Simulation summary

r²SCAN predicts that TaNbZn (space group Cmme) has a Fermi-level DOS including spin-orbit effects of 0.79 per eV per atom and an E$_{coh}$ (SOC) of 5.14 eV/atom.
r²SCAN+rVV10 predicts that K6Na3AlSb4 (space group P63/mmc) has a Pugh's ductility index (B/G) of 1.64, a longitudinal elastic wave velocity (v$_l$) of 3.52 km/s, a shear sound velocity of 2.04 km/s, a Debye-averaged speed of sound of 2.27 km/s, a Debye temperature of 210 K and a minimal lattice thermal conductivity (k$_{min}$) of 0.41 W/mK.
r²SCAN+rVV10 gives AsBaBiNi (space group P4/nmm, #129) a magnitude of C$_Q$(Ni) of 2.69 MHz, a max. NQR freq. (Ni) of 1.34 MHz, a V$_{zz}$(Bi) of -90.1 ×10²¹ V/m², a Bi-site field-gradient asymmetry parameter of 0.00, a magnitude of C$_Q$(Bi) of 920 MHz and a max. NQR freq. (Bi) of 153 MHz.
r²SCAN+rVV10 gives BiCsP$_2$S$_6$ (space group P2$_1$, #4) a conduction-band density-of-states effective mass of 8.8 m0, a CB effective density of states at room temperature of 6.6e+20 cm^-3, an energy separation between the two lowest conduction bands of 0.03 eV, an effective mass (holes) of 3.9 m0, a hole DOS mass m$_{dh}$ of 5.1 m0 and a valence band effective density of states N$_v$ at room temperature of 2.9e+20 cm^-3.